First-principles data

(331)-oriented beta1-Cu₃Al surface by DFT-r2SCAN -> work function φ 4.6 eV
(102)-oriented Co₅SiB₂ surface (space group I4/mcm, no. 140) by DFT-r2SCAN -> work function φ 4.9 eV
(101)-oriented PrNiRhAs₂ surface (space group P4/nmm, no. 129) by DFT-r2SCAN -> work function φ 3.2 eV
(103)-oriented ScTi₂N₂ surface (space group Immm, no. 71) by DFT-r2SCAN -> work function φ 3.0 eV